First-principles data

DFT (PBEsol) gives La3SmNi4 (P3m1) an energy to lift an f electron into the empty bands, in the Hubbard-I limit of 5.5 eV.